First-principles data

Q: What does GGA-PBEsol give for Tl2SnPbSe3 (space group Cm) (on the lattice of Tl2SnPbS3) (remark: without LO-TO splitting)?
A: The highest phonon wavenumber at q = 0 (without LO–TO splitting) is 171 cm-1.

Task: estimate the r²SCAN result for Rh1 W4 (space group No. 87) (remark: without LO-TO splitting).
Answer: highest phonon wavenumber at q = 0 (without LO–TO splitting) 195 cm-1